Computed values

HSE06@PBE run on MoTe2 (molybdenum ditelluride), 2D sheet, +0.8% in-plane uniaxial strain perpendicular to the shortest lattice vector finished: ionization potential = 4.98 eV
PBE+D3 run on AlBSb2, sheet finished: ionization potential = 4.82 eV
PBE0@PBE run on PbP, 2D sheet finished: ionization potential = 5.75 eV
LAK run on Zn2NI, 2D sheet (remark: doubtful) finished: ionization potential = 4.75 eV
DFT (LDA) run on HfSSe, 2D sheet, ε = +1.6% along the shortest lattice translation, zero transverse strain finished: ionization potential = 5.99 eV
DFT-PBEsol run on SnPtS3Se, sheet, +1.5% uniaxial strain along a shortest lattice vector (remark: doubtful) finished: ionization potential = 6.28 eV
r2SCAN+D3(BJ) run on CaCdCl4, 2D sheet finished: ionization potential = 8.42 eV
DFT-PBE run on GeSSe, 2D sheet, isotropic in-plane strain of -0.8% (remark: doubtful) finished: ionization potential = 5.70 eV